## Ga4HgSb4Te in R3m, no. 160
r²SCAN results
theoretical density: 6.05 g/cm3
formation energy ΔEcp relative to the most competing phases: 7 meV/atom
E_coh: 2.64 eV per atom

## scheelite-type CaMoO4 in I41/a
r²SCAN results
theoretical density: 4.28 g/cm3
formation energy ΔEcp relative to the most competing phases: -184 meV/atom
E_coh: 5.92 eV per atom
expt.: density 4.23 g/cm³ (powellite)

## copper magnesium indium sulfide (CuMg2InS4) in I-42m, no. 121
r²SCAN results
theoretical density: 3.37 g/cm3
formation energy ΔEcp relative to the most competing phases: 27 meV/atom
E_coh: 3.82 eV per atom

## EuAg4Ga intermetallic in Cmmm, no. 65
r²SCAN results
theoretical density: 8.78 g/cm3
formation energy ΔEcp relative to the most competing phases: 23 meV/atom
E_coh: 2.97 eV per atom
total DOS at the Fermi energy: 0.49 per eV per atom

## indium tantalum sulfide (InTa2S4) in Imm2, no. 44
r2SCAN+rVV10 results
theoretical density: 6.61 g/cm3
formation energy ΔEcp relative to the most competing phases: 10 meV/atom
E_coh: 5.63 eV per atom
total DOS at the Fermi energy: 0.32 per eV per atom

## Nb4SiTe4 in Pbam, no. 55
r2SCAN+rVV10 results
theoretical density: 6.39 g/cm3
formation energy ΔEcp relative to the most competing phases: -98 meV/atom
E_coh: 5.37 eV per atom
total DOS at the Fermi energy: 0.13 per eV per atom

## yttrium telluride (Y2Te3) in Fddd, no. 70
r2SCAN+rVV10 results
theoretical density: 5.36 g/cm3
formation energy ΔEcp relative to the most competing phases: -89 meV/atom
E_coh: 4.91 eV per atom

## Hf5IrAl2 intermetallic in I4/mcm, no. 140
r²SCAN results
theoretical density: 11.84 g/cm3
formation energy ΔEcp relative to the most competing phases: 109 meV/atom
E_coh: 6.22 eV per atom
total DOS at the Fermi energy: 0.79 per eV per atom

## indium gallium titanium nitride (In7Ga24TiN32) in P-43m, no. 215
r2SCANh results
theoretical density: 6.31 g/cm3
formation energy ΔEcp relative to the most competing phases: 80 meV/atom

## Ba5O21Si8 in C2/c, no. 15
r2SCAN+rVV10 results
theoretical density: 3.95 g/cm3
formation energy ΔEcp relative to the most competing phases: 5 meV/atom
E_coh: 6.45 eV per atom
expt.: Ba5O21Si8 (C2/c): density 3.93 g/cm³ (Eu-doped)

## double perovskite Ca2InO6Os
r²SCAN results
theoretical density: 6.53 g/cm3
formation energy ΔEcp relative to the most competing phases: 0 meV/atom
E_coh: 5.42 eV per atom

## CaHf2Ir3 intermetallic in P4/mmm, no. 123
r²SCAN results
theoretical density: 14.64 g/cm3
formation energy ΔEcp relative to the most competing phases: -3 meV/atom
E_coh: 6.90 eV per atom
total DOS at the Fermi energy: 0.42 per eV per atom

## lanthanum palladium phosphide (La3Pd4P4) in Immm, no. 71
r²SCAN results
theoretical density: 7.45 g/cm3
formation energy ΔEcp relative to the most competing phases: 40 meV/atom
E_coh: 5.06 eV per atom
total DOS at the Fermi energy: 0.34 per eV per atom

## As7BF48In8 in R-3, no. 148
r²SCAN results
theoretical density: 4.24 g/cm3
formation energy ΔEcp relative to the most competing phases: 374 meV/atom
E_coh: 3.55 eV per atom
total DOS at the Fermi energy: 0.20 per eV per atom

## pyrite-type CdS2
r2SCAN+rVV10 results
theoretical density: 4.66 g/cm3
formation energy ΔEcp relative to the most competing phases: 20 meV/atom
E_coh: 3.00 eV per atom

## orthorhombic In2Mo3O12
r²SCAN results
theoretical density: 3.74 g/cm3
formation energy ΔEcp relative to the most competing phases: -38 meV/atom
E_coh: 5.32 eV per atom